Calculated properties

Formula, Space group, System, Method, Remark, Maximum zone-center phonon frequency (no LO-TO splitting) [cm-1]
tetragonal Al₅N₄P, I4̄m2, -, PBEsol, without LO-TO splitting, 742
trigonal ordered Mg₀.₂₅Zn₀.₇₅Se, P3m1, -, PET-OMat-S (machine-learned potential), without LO-TO splitting, 307
rhombohedral InAl₆P₆As, R3m, -, PET-MAD-S 1.6 (machine-learned potential), without LO-TO splitting, 476
cubic PdAgZn₂, Fm3̄m, -, HISS, without LO-TO splitting, 173
hexagonal Ca₂Cu₂AsSb, P6̄m2, +1.2% (101̄0) biaxial strain, PBEsol, without LO-TO splitting, 239
tetragonal BaIrGe, P4/nmm, -3% (001) biaxial strain, PBEsol, without LO-TO splitting, 250
tetragonal Zr₅Ru₃, P4/mmm, uniaxial [110] strain of -0.75%, r²SCAN, without LO-TO splitting, 250
trigonal La₃Mg₂Ga, P3̄m1, at the lattice parameters of La₃In₂Ga, PBEsol, without LO-TO splitting, 211
BaMg2P2, Fddd, -, r²SCAN, without LO-TO splitting, 378
tetragonal Sr₂MgBN₃, P4/mmm, -, PBEsol, without LO-TO splitting, 1734
hexagonal ZrAuIn, P6₃mc, -, PET-OMAD-S (machine-learned potential), without LO-TO splitting, 189
tetragonal WRuCu₂, I4̄m2, -, PET-OMat-S (machine-learned potential), without LO-TO splitting, 232